According to LAK on r2SCAN geometries, a Ga atom (bonded to 5 O; 3.15 Å from the defect) at interstitial H (charge -1; as H on metal; nearest metals Ga at 1.6 Å, Ga at 1.7 Å, Ga at 2.8 Å, Ga at 3.0 Å and Ga at 3.1 Å) in non-crystalline Ga-Zn oxide of metal composition Ga:Zn = 5:1 (remark: such values missed their lab check; a learned potential made the glass; usually not the lowest form at this charge; the sign means little, as η is near 1) has a ⁷¹Ga quadrupole coupling C_Q (eQV_zz/h) of 16.2 MHz.
According to r2SCAN+rVV10, the reaction Si-O + NH3 → Si-NH2 + H-O of one molecule with one Si-O bond in non-crystalline Y2Si2O7 (at one 1.64 Å bond picked as typical, with the attacked Si bonded to 4 O, and the leaving O to 1 Si and 2 Y at angles of 121° and 128° to the bond) (remark: not checked against measurements; a learned potential made the glass; other bonds change too; the search is unsure in glasses with a metal) has a relative energy ΔE of the reactant complex (free gas + empty glass = 0) of 0.05 eV.
According to HSE06-D3//r2SCAN+rVV10, O3 on GaAs(100)-(2×2) capped by As-S mixed dimers (coverage 0.78 per nm², intact) (remark: not checked against measurements; at best metastable, as a reacted form is lower in r2SCAN+rVV10) has a binding energy to the surface (negative if bound) of -1.61 eV.
According to r2SCAN+rVV10, the etch step (*Ge)(*GeH)2GeH + NF2(g) → (*Ge)(*GeH)2Ge• + NHF2(g) (NF2• taking H) on H-terminated Ge(110) (one H per surface Ge atom) (1.36 nm² cell) has a zero-point energy term ΔZPE in the reaction barrier from the adsorbed state of -0.05 eV, a ZPE(TS) − ZPE(separated reactants) of -0.04 eV, a ΔE_ZPE of adsorption into the pre-reaction state of 0.02 eV and a zero-point correction ΔE_ZPE to the energy of reaction from isolated reactants to isolated products of 0.16 eV.
According to RPBE//rev-vdW-DF2, Si3H8 adsorbed on Si-terminated CoSi2(111) precovered with 2.7 Me-amd per nm² (1.49 nm² cell, Me-amd: N,N'-dimethylacetamidinate) (remark: the same calculation in rev-vdW-DF2 missed its lab check on clean surfaces; the layer has a lower arrangement that the search missed) has a ΔE_ads (negative for stable adsorption) of 0.47 eV.
According to HSE06 (relaxed in HSE06), interstitial H in amorphous Al-Sn-Zn oxide (Al:Sn:Zn = 1:2:4) (mean over sites, Fermi level at the conduction band minimum, against ½H2) (remark: a learned potential made the glass; not checked against measurements; some of its traps are shallow in r2SCAN, and may ionise in a larger cell) has a defect formation energy E^f[X^q] for q = -1 of -0.05 eV.
At the r2SCAN meta-GGA level, an In atom (neighbours O at 2.08, 2.09, 2.10, 2.20 and 2.27 Å; nearest metal Zn at 3.04 Å; 4.8 Å from the defect) at an O vacancy holding one H (charge 0; as H on metal; the missing O was bonded to 2 In and 1 Ga; nearest metals Ga at 1.8 Å, In at 2.3 Å, Zn at 2.9 Å, In at 3.0 Å and Ga at 3.1 Å) in amorphous InGaZnO4 of low density (4.75 g/cm³) (remark: a learned potential made the glass; this form is never the stable one in HSE06) shows a s contribution to the local spin moment in the PAW sphere of 0.007 electrons, a np↑ − np↓ within the atomic PAW sphere of 0.003 electrons and a net spin of d character in the atom's projector augmented-wave sphere of 0.000 electrons.
According to PBE0-D3(BJ)//ωB97X-D3(BJ), an intermediate of the gas-phase ligand exchange Ru(acac)2(CO)2 + Al(CH3)2Cl → Ru(acac)Cl(CO)2 + Al(acac)(CH3)2 (singlet, with both the old and the new bonds; acac: acetylacetonate) (remark: not checked against measurements) has an enthalpy at 298 K with respect to the infinitely separated reactants of -89.2 kJ mol⁻¹.
At the r2SCAN meta-GGA level, Re on Ru's site in amorphous Ru50Ti50 (mean over sites) (remark: this method missed its lab check; a learned potential made the glass; sites were chosen for an easy hop of the host's atom) shows a ΔQ relative to Ru self-diffusion (ΔEm − Eb, vacancy mechanism, Eb > 0 for attraction) of 0.02 eV.
At the ωB97M-V/SMD//B3LYP-D4 level, the second transition state in the aqueous cleavage of the Si-N bond of Si(OSiH3)3-NHSiH3 (a cluster model of silicon oxynitride) by HO2⁻ (keeping its O-O bond) (3 further explicit waters, etchant at 1 mol/L, associative path; at this point: H transfer) shows a Wiberg bond order between the central Si and the leaving N of 0.53, an IAO atomic charge at the Si centre of 1.80 e and an IAO-derived partial atomic charge on the N being displaced of -1.07 e.
At the r2SCAN-D4//ωB97X-D3(BJ) level, the entrance-channel complex of the gas-phase WH(O)F3 + AlH3 → WH2(O)F2 + AlH2F exchange reaction (singlet) (remark: not checked against measurements) shows an enthalpy at 298 K with respect to the infinitely separated reactants of -117.5 kJ mol⁻¹.
At the DFT-LDA level, zinc-blende-type ZnO alloyed with Sc, with cation-site fractions of 8.33% Sc and 4.17% compensating vacancies (stress-free, one quasi-random Zn42Sc4O48 cell) (remark: not checked against measurements) shows an energy above the wurtzite phase of 8.5 meV per formula unit.
At the G0W0@ωB97X-D3(BJ)//ωB97X-D3(BJ) level, gaseous Cu(vtms) (name: (vinyltrimethylsilane)copper) (remark: not checked against measurements) shows a negative of the energy of occupied level 13 relative to vacuum, counted from the highest, degenerate levels grouped of 15.7 eV, a negative of the energy of occupied level 14 relative to vacuum, counted from the highest, degenerate levels grouped of 16.7 eV, a negative of the energy of occupied level 15 relative to vacuum, counted from the highest, degenerate levels grouped of 19.5 eV, a negative of the energy of occupied level 16 relative to vacuum, counted from the highest, degenerate levels grouped of 22.2 eV, a negative of the energy of occupied level 17 relative to vacuum, counted from the highest, degenerate levels grouped of 23.1 eV and a negative of the energy of occupied level 18 relative to vacuum, counted from the highest, degenerate levels grouped of 24.7 eV.
According to r2SCAN+rVV10//rev-vdW-DF2, AlF3* on Al-terminated NiAl(100) (remark: the same calculation in rev-vdW-DF2 missed its lab check) has a ΔE_ads (negative for stable adsorption) of -3.11 eV and a ΔEf (vs. Al(s), HF(g), H2(g)) of -6.90 eV.
According to r2SCAN meta-GGA, an O atom (bonded to 1 In and 3 Zn; 2.82 Å from the defect) at an O vacancy holding two H (charge 0; as two H on metals; the missing O was bonded to 1 Ga and 3 Zn; nearest metals Ga at 1.6 Å, Zn at 2.1 Å, Zn at 2.2 Å, Zn at 2.7 Å and Zn at 3.4 Å) in amorphous In-Ga-Zn-O (In:Ga:Zn = 1:3:6) (remark: such values missed their lab check; a learned potential made the glass) has a ¹⁷O QCC (C_Q) of 1.61 MHz and an asymmetry parameter of the nuclear quadrupole interaction of 0.35.
According to rev-vdW-DF2//r2SCAN+rVV10, the reaction BCl3 → BCl2* + Cl* (dissociative adsorption) on bare β-Si3N4(0001) (1.50 nm² cell) (remark: not checked against measurements) has an energy change on reactant adsorption (adsorbed minus separated) of -1.68 eV and a reaction energy relative to the separated reactants of -4.11 eV.
According to HSE06 on r2SCAN geometries, an O atom (bonded to 3 Ga; to 1 In and 3 Ga without the defect; 2.59 Å from the defect) at an O vacancy holding one H (charge -1; as H on metal; the missing O was bonded to 2 In and 1 Ga; nearest metals In at 1.6 Å, Ga at 1.8 Å, In at 2.5 Å, Ga at 3.1 Å and Ga at 3.3 Å) in non-crystalline In-Ga oxide of metal composition In:Ga = 1:2 (remark: such values missed their lab check; a learned potential made the glass; metals trap two of the electrons, and in HSE06 such forms are almost never as stable as charge +1) has a ¹⁷O QCC (C_Q) of 3.94 MHz.
At the r2SCAN+rVV10 level, the reaction O-H* + MnCp2 → O-Mn(C5H5)* + CpH (first ligand exchange) on hydroxylated α-Al2O3(0001), with 15.3 bridging OH per nm² (1.37 nm² cell) (remark: this method missed its lab check on barriers; a higher saddle may lie on the way; a spin crossing wasn't calculated; the saddle covers only a later part of the step) shows a ΔE‡ (from the adsorbed state) of 0.96 eV and a TS energy vs. separated reactants of -0.16 eV.
At the rev-vdW-DF2 level, the band of the C-H stretch of CH3 bonded to N (the higher in wavenumber of 2 such; one mode per cell) at the reacting site after the step SiMe3(NMe2) → SiMe3* + NMe2* on Ru(0001), with a quarter layer of O in hcp hollows (2×2) (1.0 nm² cell) (remark: not checked against measurements; the product may have lower forms) shows a per-cell infrared absorption intensity for light polarized normal to the surface of 14 km/mol.
According to r2SCAN meta-GGA, a free-standing 0.75 nm thick (101) film of Al2Cu (I4/mcm) (12 atomic layers, both faces Al-terminated and cut 0.34 Å above the next Cu layer, with 4.3 O atoms/nm² adsorbed in an ordered layer on the top face, 300 K, current along [010]) (remark: not checked against measurements) has a Sharvin conductance per unit width of 4.29 G₀/nm, a G_ballistic/A of 0.444 ×10¹⁵ S/m², a bulk-normalized ballistic conductance per area of 0.478, a conductivity relative to bulk at the same constant relaxation time of 0.276 and a G_bal/G_bal,clean along the same crystal direction of 0.661.
According to HSE06 hybrid DFT, the nitrogen-boron pair (N(i)–B(Al)) in AlN (charge +1, spin 1, about Cs symmetry, nucleus: Al with 4 N at 1.84 to 2.02 Å, 2.02 Å from the atom with the most spin) (remark: the ground state is unsure; the isotropic part lacks core polarization) has a ²⁷Al isotropic hyperfine coupling constant of 2.67 MHz and a ²⁷Al anisotropic hyperfine constant b (A∥ = a + 2b) of 2.22 MHz.
According to RPBE//r2SCAN+rVV10, the reaction Ti* + 4 F* + 3 HI(g) → Ti vacancy + TiFI3(g) + 3 HF(g) at a top Ti atom (originally bonded to 4 O and 2 F) on anatase TiO2(101) fluorinated to 10.3 F per nm² (1.16 nm² cell) (remark: r2SCAN+rVV10 missed its lab check on which materials etch) has an overall reaction energy per atom removed of 2.17 eV.
According to r2SCAN+rVV10, a loss peak (mostly the O-H stretch of OH bonded to Hf and Si) in the infrared difference spectrum (after less before, reacting groups only, field normal to the surface, 20 cm-1 line width) of the step O-HfCl(OH)2* + H2O → O-Hf(OH)3* + HCl (earlier: HfCl4 binds at O-H and loses Cl as HCl, then H2O replaces the grafted group's Cl with OH, releasing HCl (twice)) on α-cristobalite SiO2(101) with 4.9 single silanols per nm² (1.6 nm² cell) (remark: such values missed their lab check in r2SCAN+rVV10; the product may have lower forms) has a ν̃_harm of 3680 cm^-1.
According to r2SCAN meta-GGA, an In atom (neighbours O at 2.06, 2.17, 2.25 and 2.25 Å; nearest metal Zn at 2.94 Å; 3.85 Å from the defect) with the most spin in its sphere at an O vacancy with one H 6.0 Å away (charge 0; as H on metal; the missing O was bonded to 1 In and 2 Ga; the metals nearest to the vacant site are In at 2.0 Å, Zn at 2.2 Å, Ga at 2.5 Å, Ga at 3.0 Å and In at 3.1 Å) in amorphous In-Ga-Zn-O (In:Ga:Zn = 2:3:1) (remark: not checked against measurements; a learned potential made the glass; this method's Ga and In couplings were 30 to 70% too small in two measured radicals; the isotropic part lacks core polarization; this form is never the stable one in HSE06) has an isotropic hyperfine parameter a for In-115 of 4311 MHz, a principal ¹¹⁵In hyperfine coupling constant of least magnitude of 4224 MHz, a ¹¹⁵In A-tensor principal value (middle by absolute value) of 4226 MHz and a principal value of A(¹¹⁵In) with the largest magnitude of 4484 MHz.
According to transition-state theory with Eckart tunneling on r2SCAN-D4//ωB97X-D3(BJ), the gas-phase ligand exchange WH2F4 + SiH4 → WH3F3 + SiH3F (remark: not checked against measurements; a structure keeps a stray imaginary mode) has a log10 of the high-pressure-limit rate constant (cm³ molecule⁻¹ s⁻¹) at 100 °C of -16.8, a log10 of the high-pressure-limit rate constant (cm³ molecule⁻¹ s⁻¹) at 200 °C of -16.1, a log10 of the high-pressure-limit rate constant (cm³ molecule⁻¹ s⁻¹) at 300 °C of -15.6 and a log10 of the high-pressure-limit rate constant (cm³ molecule⁻¹ s⁻¹) at 400 °C of -15.2.
According to r2SCAN meta-GGA, Hf on Si's site near the interface of HfO2 on Si(001) (1.3 Å into the Si from interface 2, the lower (001) face of Si against HfO2, at a site bonded to 4 Si) (remark: one site in one model; includes a wider rearrangement of the stack; not converged with the cell's size; its depth differs with its charge) has a (+2/0) charge transition level above the Si VBM of 0.32 eV.
At the PBEsol ΔSCF on r2SCAN+rVV10 geometries level, an F atom (bonded to 2 Hf of the surface) of reacted NF3 (split into F2N (on N) and F (on Hf)) on aminated m-HfO2(001) with 3.8 bridging NH2/nm² and 3.8 bridging OH/nm² (coverage 0.95 per nm²) (remark: its lab check passed, but had no case like this; the surface is metastable, as it has a lower form; other products may be lower) shows a F 1s core-level binding energy (CLBE, from the surface's pre-adsorption vacuum level, aligned to one measured peak) of 689.23 eV.
According to r2SCAN meta-GGA, Al2Pt (Fm-3m) (fluorite-type structure, under a constant hydrostatic tension of 2 GPa, in tension along [100], other stresses relaxed, stress and strain counted from the hydrostatic state) (remark: past the first instability in r2SCAN) has a [010] lateral strain at a longitudinal tensile strain of 10% of -3.6 %, a [010] lateral strain at a longitudinal tensile strain of 12.5% of -4.5 %, a [010] lateral strain at a longitudinal tensile strain of 15% of -5.4 %, a [010] lateral strain at a longitudinal tensile strain of 17.5% of -6.2 %, a [010] lateral strain at a longitudinal tensile strain of 20% of -6.9 % and a [010] lateral strain at a longitudinal tensile strain of 22.5% of -7.5 %.
At the r2SCAN meta-GGA level, zinc-blende-type Zn0.67Mg0.33O alloyed with Al, with cation-site fractions of 4.17% Al and 2.08% compensating vacancies (stress-free, one quasi-random Zn29Mg16Al2O48 cell) (remark: not checked against measurements) shows an a-axis length of 4.546 Å.
According to ωB97M-V/SMD//B3LYP-D4, the NH3-promoted aqueous-phase hydrolysis of the Si-Ge linkage in the SiH(OH)2-GeH3 cluster representing SiGe (3 further explicit waters, etchant at 1 mol/L, associative path) (remark: this method missed its lab check; in ωB97M-V/SMD it lies below a neighboring minimum, so is no barrier from that side) has a ΔG‡(TS2) with respect to the separated reactants for Si–Ge bond scission at 25 °C of 34.5 kJ mol⁻¹.
At the r2SCAN meta-GGA level, beryllium replacing titanium in TiZrPb2O6 (R3m) (remark: this charge state isn't settled) shows a r_min(Be–O), charge state q = -1 of 1.57 Å, a magnitude of the Be displacement from its lattice site for defect charge -1 of 0.84 Å, a r_min(Be–O), charge state q = -2 of 1.58 Å and a magnitude of the Be displacement from its lattice site for defect charge -2 of 0.82 Å.
According to RPBE//rev-vdW-DF2, the reaction Mo(PF3)6(g) + 4 SiH3Cl(g) → MoSi2(s) + 6 PF3(g) + 2 SiCl2(g) + 6 H2(g), per Mo(PF3)6 consumed (remark: this method missed its lab check, putting depositions too far uphill) has a reaction free energy at 200 °C with each gas at 1 bar of -3.83 eV, a reaction free energy at 300 °C with each gas at 1 bar of -5.11 eV and a reaction free energy at 400 °C with each gas at 1 bar of -6.38 eV.